Q: What does r2SCAN+rVV10 give for a parallel bilayer of MgCl2 with its upper layer shifted 5/12 of the cell's long diagonal from AbC CaB stacking (sites lettered from the bottom, anions in capitals, AbC AbC is at 1/3) (remark: not checked against measurements)?
A: The total energy relative to the AbC AbC-stacked bilayer is 5.50 meV per unit cell and the distance from the top atomic plane of the lower layer to the bottom atomic plane of the upper layer is 3.174 angstrom.